First-principles data

We ran r2SCANh on orthorhombic In6Ga6As11P [Amm2] and found that its ΔH_mix relative to InGaP2 (Cmmm) and InGaAs2 (Cmmm) is 1.714 meV per atom.